{"formula": "gas-phase oxidative addition Ru(Me-amd)2(CO) + H2O → RuH(Me-amd)2(OH)(CO)", "case": "Me-amd: N,N'-dimethylacetamidinate", "xc": "r²SCAN-D4//ωB97X-D3(BJ)", "remark": "the same calculation in ωB97M-V missed its lab check on activation energies; part of the path wasn't followed, so the barrier may be higher", "activation enthalpy at 298 K (from separated reactants, singlet path) [kJ/mol]": 47.3}